Relaxed structures from a DFT study of S on As's site at the As core of the 30° Shockley partial in AlAs (F-43m)

They can include metastable forms and reference structures, such as a clean host or a free molecule. Learned potentials proposed many of the starting structures, and made any amorphous part.

The defect in the dipole's cell (Al288As287S, charge -3), relaxed in r2SCAN:
576
Lattice="21.4726 -19.6914 0.9582 20.3661 19.6914 -0.876 0 0 16.0645" pbc="T T T"
As 12.519 9.414 -0.359
Al 12.521 6.933 -0.299
As 26.478 9.409 -0.254
Al 28.781 10.263 -0.34
As 17.229 6.135 -0.198
As 24.201 6.13 -0.183
Al 19.55 6.946 -0.173
Al 26.511 6.956 -0.244
As 19.521 9.404 -0.189
Al 14.853 10.225 -0.247
Al 21.842 10.222 -0.192
As 14.872 12.69 -0.226
As 21.837 12.677 -0.16
Al 17.205 13.504 -0.157
Al 24.158 13.495 -0.204
Al 17.287 3.675 -0.131
Al 24.268 3.674 -0.124
As 24.154 15.946 -0.134
As 17.256 15.963 -0.069
Al 19.591 16.794 -0.051
Al 12.949 -2.879 0.201
Al 26.904 -2.874 0.227
As 10.673 -3.739 0.316
As 29.341 -6.973 0.4
Al 10.709 -6.17 0.382
As 31.685 -3.606 0.373
Al 31.667 -6.094 0.483
As 8.403 -6.995 0.558
Al 6.095 -2.932 0.615
Al 34.04 -2.821 0.825
S 6.125 -0.637 0.815
Al 4.045 0.325 0.913
As 41.226 -0.436 1.072
Al 38.95 0.41 1.132
As 34.204 -0.375 1.222
As 4.336 2.778 1.262
Al 6.715 3.542 1.515
Al 34.549 3.758 1.47
As 6.702 6.043 1.504
As 34.589 6.208 1.498
As 32.241 3.023 1.626
Al 9.027 6.907 1.608
Al 29.962 7.021 1.64
As 29.945 9.462 1.648
Al 11.35 10.257 1.626
As 11.459 2.829 1.749
As 13.723 6.137 1.732
Al 13.774 3.668 1.813
Al 27.73 3.684 1.82
As 20.723 6.129 1.841
As 27.672 6.144 1.758
Al 16.049 6.95 1.798
Al 23.037 6.948 1.825
As 16.03 9.413 1.772
As 23.003 9.403 1.812
Al 18.357 10.226 1.818
Al 25.318 10.227 1.763
As 25.303 12.675 1.792
As 30.077 -0.436 1.914
As 18.476 2.859 1.893
As 25.429 2.853 1.89
Al 20.788 3.672 1.901
As 18.364 12.685 1.851
Al 20.69 13.505 1.861
As 20.726 15.961 1.943
Al 23.053 16.792 1.914
As 9.322 -0.457 1.968
As 16.319 -0.416 2.021
As 23.257 -0.434 2.035
Al 11.615 0.369 1.997
Al 18.611 0.402 2.018
Al 25.56 0.395 2.002
As 18.765 -16.818 2.214
Al 21.096 -16.004 2.196
As 18.822 -6.967 2.249
Al 21.141 -6.161 2.25
As 14.124 -3.698 2.21
As 21.079 -3.702 2.169
Al 16.419 -2.872 2.157
Al 23.396 -2.891 2.183
As 21.158 -13.539 2.266
Al 16.536 -12.685 2.301
Al 23.495 -12.743 2.3
As 23.505 -10.275 2.308
As 16.534 -10.23 2.312
Al 18.851 -9.425 2.282
As 25.82 -7.009 2.319
Al 14.175 -6.148 2.288
As 28.095 -3.704 2.276
Al 9.49 -2.886 2.297
Al 30.416 -2.839 2.308
Al 32.207 0.671 2.295
Al 25.84 -9.48 2.376
Al 11.895 -9.424 2.403
As 11.874 -6.982 2.379
Al 28.141 -6.167 2.383
As 30.503 -10.296 2.501
As 32.837 -6.952 2.523
Al 7.241 -6.167 2.574
As 7.212 -3.73 2.618
Al 35.18 -6.161 2.731
As 35.23 -3.699 2.815
Al 37.586 -2.888 2.908
As 2.85 -0.441 2.915
Al 0.567 0.4 3
As 37.8 -0.433 3.12
Al 35.506 0.375 3.216
As 35.667 2.858 3.438
Al 33.435 7.024 3.521
As 7.933 2.777 3.586
As 10.222 6.111 3.647
As 31.109 6.266 3.646
Al 10.253 3.633 3.723
Al 31.148 3.833 3.666
Al 12.541 6.957 3.72
As 12.529 9.432 3.658
Al 28.783 10.269 3.669
As 14.98 2.865 3.848
As 28.894 2.859 3.817
As 17.233 6.137 3.819
As 24.203 6.132 3.832
Al 19.553 6.947 3.844
Al 26.512 6.964 3.77
As 19.524 9.405 3.827
As 26.479 9.416 3.762
Al 14.861 10.242 3.77
Al 21.844 10.223 3.826
As 14.872 12.707 3.792
Al 24.158 13.502 3.819
As 21.958 2.85 3.92
Al 17.295 3.676 3.887
Al 24.263 3.674 3.89
As 21.84 12.676 3.859
Al 17.208 13.515 3.863
As 24.175 15.944 3.892
As 12.841 -0.422 4.018
As 19.783 -0.423 4.039
As 26.691 -0.431 4.042
Al 8.132 0.316 3.971
Al 15.128 0.406 3.999
Al 22.084 0.392 4.029
Al 28.993 0.38 3.958
As 17.255 15.974 3.956
Al 19.593 16.804 3.97
As 22.257 -16.83 4.191
Al 24.623 -16.053 4.225
Al 17.61 -15.997 4.234
As 17.594 -3.691 4.175
As 24.578 -3.717 4.215
Al 12.944 -2.874 4.204
Al 19.901 -2.88 4.163
Al 26.896 -2.88 4.25
As 24.661 -13.576 4.303
As 17.677 -13.53 4.296
Al 19.999 -12.718 4.276
As 20.01 -10.254 4.29
Al 15.373 -9.412 4.326
Al 22.336 -9.449 4.306
As 15.344 -6.96 4.295
As 22.313 -6.986 4.269
Al 24.639 -6.179 4.307
Al 17.654 -6.147 4.253
As 10.657 -3.716 4.306
Al 27.008 -12.789 4.442
As 27.016 -10.303 4.404
As 13.061 -10.222 4.401
As 29.345 -6.965 4.416
Al 10.703 -6.158 4.385
As 31.699 -3.596 4.384
Al 29.34 -9.448 4.486
Al 31.672 -6.087 4.497
As 8.396 -6.98 4.565
Al 6.104 -2.851 4.675
Al 34.076 -2.852 4.828
Al 4.04 0.386 4.939
Al 32.273 0.672 4.885
As 6.215 -0.504 5.139
As 41.227 -0.423 5.084
Al 38.932 0.408 5.158
As 34.405 -0.442 5.257
As 4.306 2.843 5.286
Al 6.698 3.568 5.532
Al 34.572 3.763 5.467
As 6.699 6.068 5.52
As 34.599 6.212 5.508
As 32.283 3.004 5.646
Al 9.026 6.923 5.627
Al 11.353 10.264 5.643
As 13.734 6.15 5.75
Al 29.957 7.034 5.67
As 29.941 9.475 5.668
As 11.482 2.845 5.771
Al 13.789 3.683 5.835
Al 27.721 3.69 5.81
As 27.669 6.149 5.771
Al 23.039 6.949 5.842
Al 16.057 6.958 5.815
As 16.036 9.42 5.787
As 23.005 9.404 5.829
Al 18.362 10.23 5.834
Al 25.321 10.23 5.783
As 25.311 12.677 5.811
As 18.478 2.859 5.912
As 25.422 2.854 5.902
Al 20.79 3.671 5.92
As 20.725 6.13 5.858
As 18.37 12.689 5.865
Al 20.695 13.512 5.876
Al 23.063 16.813 5.922
As 9.462 -0.459 5.965
As 16.304 -0.412 6.031
As 30.272 -0.367 5.958
Al 11.713 0.389 6.034
Al 18.605 0.401 6.029
Al 25.53 0.395 6.029
As 20.737 15.968 5.959
As 23.237 -0.438 6.057
As 18.759 -16.819 6.227
Al 21.093 -16.005 6.205
As 14.117 -3.691 6.218
As 21.077 -3.704 6.187
Al 16.415 -2.868 6.169
Al 23.392 -2.894 6.201
As 21.157 -13.539 6.278
Al 16.542 -12.683 6.315
Al 23.493 -12.739 6.305
As 23.507 -10.269 6.318
As 16.537 -10.228 6.328
Al 18.854 -9.424 6.299
As 18.823 -6.967 6.266
As 25.827 -6.99 6.333
Al 21.141 -6.162 6.267
Al 14.172 -6.143 6.301
As 28.121 -3.68 6.289
Al 9.505 -2.89 6.322
Al 30.447 -2.8 6.321
Al 25.84 -9.461 6.388
Al 11.893 -9.415 6.417
As 11.868 -6.97 6.387
Al 28.153 -6.148 6.398
As 30.506 -10.284 6.519
As 32.837 -6.945 6.54
Al 7.254 -6.169 6.607
As 7.23 -3.741 6.65
Al 35.179 -6.156 6.756
As 35.219 -3.693 6.855
Al 37.573 -2.877 6.932
As 2.829 -0.417 6.932
Al 0.557 0.408 7.027
As 37.756 -0.416 7.162
Al 35.462 0.44 7.294
As 35.667 2.901 7.464
Al 33.435 7.013 7.533
As 7.919 2.785 7.581
Al 10.243 3.631 7.734
Al 31.125 3.767 7.657
As 10.219 6.112 7.661
As 31.118 6.217 7.651
Al 12.539 6.957 7.736
As 12.528 9.432 7.674
Al 28.783 10.268 7.691
Al 8.125 0.304 7.85
As 28.86 2.882 7.824
As 17.234 6.141 7.837
As 24.202 6.131 7.85
Al 26.512 6.958 7.788
As 19.526 9.409 7.845
As 26.481 9.411 7.779
Al 14.861 10.237 7.786
Al 21.846 10.229 7.842
As 14.877 12.699 7.807
Al 24.165 13.514 7.832
Al 29.024 0.431 7.91
As 21.961 2.849 7.939
As 14.984 2.867 7.87
Al 17.297 3.68 7.906
Al 24.268 3.674 7.909
Al 19.555 6.951 7.861
As 21.845 12.684 7.875
Al 17.21 13.512 7.876
As 24.187 15.964 7.904
As 26.725 -0.421 8.03
Al 15.143 0.408 8.033
As 17.26 15.969 7.963
Al 19.594 16.802 7.981
As 12.864 -0.421 8.072
As 19.773 -0.424 8.056
Al 22.075 0.391 8.051
As 22.242 -16.82 8.208
Al 24.595 -16.013 8.236
As 17.588 -3.692 8.188
As 24.585 -3.712 8.231
Al 12.952 -2.875 8.225
Al 19.897 -2.881 8.179
Al 17.619 -15.988 8.254
As 17.681 -13.523 8.313
As 24.65 -13.544 8.323
Al 20.004 -12.715 8.293
As 20.014 -10.251 8.307
Al 15.37 -9.415 8.341
Al 22.34 -9.448 8.322
As 15.34 -6.962 8.308
As 22.317 -6.985 8.285
Al 24.643 -6.176 8.325
Al 17.65 -6.148 8.268
As 10.668 -3.718 8.33
Al 26.905 -2.873 8.259
Al 26.996 -12.757 8.446
As 27.012 -10.279 8.417
As 13.057 -10.229 8.413
As 29.344 -6.961 8.434
Al 10.709 -6.157 8.405
As 31.688 -3.6 8.405
Al 29.34 -9.442 8.504
Al 31.67 -6.087 8.516
As 8.406 -6.989 8.591
Al 6.135 -2.871 8.72
Al 34.043 -2.818 8.857
Al 3.974 0.418 8.972
As 6.2 -0.45 9.118
As 41.228 -0.427 9.099
Al 38.952 0.412 9.16
As 34.209 -0.372 9.252
As 4.282 2.869 9.289
Al 6.671 3.623 9.513
Al 34.552 3.759 9.502
As 6.686 6.105 9.516
As 34.591 6.21 9.529
Al 9.024 6.918 9.643
As 32.242 3.025 9.657
Al 29.963 7.021 9.671
As 29.946 9.462 9.678
Al 11.352 10.261 9.661
As 11.468 2.835 9.78
As 13.725 6.142 9.767
As 27.673 6.144 9.79
Al 16.05 6.953 9.833
As 16.031 9.416 9.805
As 23.004 9.403 9.845
Al 25.319 10.23 9.796
As 25.308 12.677 9.824
As 9.414 -0.462 9.946
As 30.079 -0.434 9.946
As 18.477 2.859 9.93
As 25.429 2.852 9.922
Al 13.778 3.675 9.853
Al 20.788 3.671 9.936
Al 27.73 3.684 9.852
As 20.723 6.129 9.875
Al 23.038 6.949 9.858
Al 18.357 10.228 9.851
As 18.364 12.687 9.883
Al 20.69 13.509 9.892
Al 23.055 16.806 9.935
Al 25.559 0.395 10.034
As 20.728 15.965 9.975
As 16.31 -0.414 10.06
As 23.256 -0.435 10.068
Al 11.664 0.384 10.062
Al 18.605 0.401 10.052
As 18.762 -16.816 10.245
Al 21.09 -15.999 10.226
As 14.121 -3.695 10.238
As 21.078 -3.704 10.202
Al 16.417 -2.87 10.188
Al 23.395 -2.892 10.216
As 21.158 -13.535 10.298
Al 16.538 -12.685 10.333
Al 23.492 -12.733 10.333
As 23.504 -10.267 10.342
As 16.535 -10.229 10.344
Al 18.853 -9.425 10.315
As 18.823 -6.967 10.281
Al 21.142 -6.163 10.283
Al 14.173 -6.145 10.318
As 28.096 -3.701 10.31
Al 9.504 -2.875 10.34
Al 30.417 -2.837 10.342
Al 32.21 0.672 10.326
Al 25.839 -9.472 10.416
Al 11.894 -9.418 10.431
As 11.871 -6.975 10.405
As 25.82 -7.002 10.355
Al 28.142 -6.163 10.418
As 30.505 -10.286 10.536
As 32.838 -6.948 10.556
Al 7.253 -6.178 10.622
As 7.24 -3.752 10.686
Al 35.181 -6.159 10.764
As 35.23 -3.697 10.847
Al 37.585 -2.886 10.94
As 2.797 -0.426 10.958
Al 0.532 0.407 11.052
As 37.803 -0.431 11.152
Al 7.461 0.254 11.249
Al 35.509 0.375 11.248
As 7.832 2.739 11.518
As 35.668 2.86 11.471
Al 33.435 7.027 11.552
Al 10.19 3.555 11.738
Al 31.15 3.833 11.697
As 10.193 6.058 11.674
As 31.11 6.266 11.678
As 12.518 9.412 11.69
Al 28.787 10.258 11.705
As 28.895 2.859 11.849
Al 12.514 6.929 11.752
Al 26.512 6.962 11.802
As 26.48 9.413 11.793
Al 14.85 10.23 11.803
As 14.866 12.698 11.825
Al 24.157 13.504 11.846
As 14.974 2.86 11.885
Al 17.289 3.674 11.922
Al 24.263 3.673 11.923
As 17.229 6.134 11.853
As 24.203 6.13 11.864
Al 19.55 6.945 11.877
As 19.521 9.403 11.86
Al 21.842 10.221 11.857
As 21.839 12.674 11.889
Al 17.201 13.509 11.894
As 24.178 15.946 11.914
Al 15.119 0.4 12.048
Al 28.993 0.38 11.99
As 21.958 2.848 11.953
As 17.248 15.969 11.988
Al 19.585 16.8 11.999
As 12.838 -0.426 12.091
As 19.779 -0.425 12.072
As 26.691 -0.431 12.074
Al 22.082 0.39 12.061
As 22.237 -16.823 12.227
As 17.59 -3.691 12.207
As 24.578 -3.718 12.249
Al 12.942 -2.877 12.238
Al 19.898 -2.881 12.195
Al 17.611 -15.996 12.268
Al 24.594 -16.025 12.266
As 24.652 -13.556 12.348
As 17.679 -13.53 12.33
Al 20.001 -12.718 12.312
As 20.011 -10.254 12.325
Al 22.338 -9.451 12.345
As 15.341 -6.958 12.327
As 22.313 -6.988 12.304
Al 24.639 -6.18 12.344
Al 17.652 -6.147 12.285
Al 26.896 -2.88 12.283
As 27.015 -10.302 12.444
As 13.06 -10.218 12.431
Al 15.373 -9.41 12.357
Al 10.707 -6.154 12.419
As 10.662 -3.718 12.35
As 31.699 -3.597 12.418
Al 27.005 -12.79 12.484
Al 29.339 -9.45 12.523
As 29.345 -6.966 12.451
Al 31.672 -6.089 12.531
As 8.407 -6.997 12.605
Al 6.109 -2.834 12.718
Al 34.075 -2.853 12.861
Al 32.274 0.672 12.915
Al 4.03 0.335 12.973
As 41.209 -0.428 13.134
As 6.255 -0.474 13.195
Al 38.92 0.408 13.201
As 34.407 -0.443 13.289
As 4.27 2.808 13.307
Al 6.663 3.49 13.53
Al 34.572 3.764 13.499
As 6.696 6.011 13.548
As 34.598 6.213 13.54
As 32.283 3.003 13.678
Al 9.014 6.891 13.654
Al 29.959 7.029 13.704
As 29.943 9.468 13.704
Al 11.345 10.25 13.675
As 11.438 2.789 13.792
Al 27.722 3.689 13.842
As 13.715 6.126 13.78
As 27.669 6.148 13.803
Al 16.04 6.943 13.846
As 16.025 9.407 13.818
Al 25.318 10.224 13.812
As 25.305 12.67 13.838
As 18.476 2.856 13.945
As 25.422 2.853 13.934
Al 13.745 3.654 13.861
As 20.722 6.127 13.89
Al 23.037 6.946 13.873
As 23.002 9.4 13.86
Al 18.353 10.221 13.865
As 18.362 12.68 13.896
Al 20.687 13.502 13.905
Al 23.045 16.793 13.937
As 9.361 -0.51 13.955
As 30.273 -0.368 13.99
Al 20.788 3.669 13.952
As 20.722 15.957 13.986
As 16.305 -0.415 14.072
As 23.237 -0.438 14.088
Al 11.603 0.313 14.096
Al 18.603 0.399 14.065
Al 25.53 0.395 14.061
Al 21.09 -16.004 14.246
As 21.075 -3.705 14.219
Al 16.412 -2.87 14.205
Al 23.391 -2.894 14.234
As 18.756 -16.819 14.265
As 21.156 -13.539 14.317
Al 16.542 -12.682 14.348
Al 18.852 -9.424 14.332
As 18.822 -6.967 14.298
Al 21.14 -6.163 14.3
Al 14.171 -6.143 14.336
As 14.115 -3.693 14.255
As 28.12 -3.682 14.322
Al 23.495 -12.745 14.357
As 23.508 -10.275 14.361
As 16.536 -10.228 14.36
Al 25.842 -9.472 14.432
As 11.868 -6.972 14.423
As 25.828 -6.998 14.371
Al 28.151 -6.151 14.432
Al 9.533 -2.86 14.384
Al 30.446 -2.801 14.354
Al 11.893 -9.416 14.451
As 30.5 -10.308 14.55
As 32.832 -6.957 14.573
Al 7.25 -6.186 14.634
As 7.249 -3.762 14.667
Al 35.174 -6.163 14.789
As 35.215 -3.699 14.887
Al 37.568 -2.881 14.965
As 2.818 -0.441 14.974
Al 0.551 0.403 15.07
As 37.748 -0.42 15.202
Al 35.456 0.439 15.33
As 35.665 2.9 15.498
As 7.883 2.694 15.614
Al 33.434 7.011 15.565
Al 31.125 3.765 15.69
As 10.2 6.071 15.69
As 31.118 6.215 15.685
Al 10.216 3.579 15.758
Al 8.104 0.212 15.891
Al 29.024 0.43 15.941
As 14.971 2.861 15.892
As 28.859 2.881 15.856
As 21.962 2.848 15.97
As 12.855 -0.43 16.106
As 19.777 -0.425 16.088
As 26.725 -0.422 16.062
Al 15.131 0.404 16.069
Al 22.078 0.391 16.083
As 22.248 -16.828 16.247
As 17.589 -3.694 16.221
Al 19.897 -2.881 16.212
Al 24.615 -16.056 16.282
Al 17.617 -15.988 16.29
As 17.679 -13.523 16.347
Al 20.001 -12.715 16.328
As 20.012 -10.252 16.34
As 15.34 -6.963 16.342
As 22.315 -6.985 16.318
Al 17.65 -6.149 16.301
As 24.584 -3.713 16.262
As 24.658 -13.581 16.369
As 13.057 -10.23 16.446
Al 15.369 -9.416 16.373
Al 22.338 -9.448 16.358
Al 24.642 -6.177 16.357
Al 27.01 -12.808 16.486
As 27.016 -10.317 16.454
Al 29.337 -9.457 16.533
